Calculated properties

PBEsol run on Si: the Si(001) surface with 2 As and 4 H added, structure 96de44 finished: energy from the start = -0.17 eV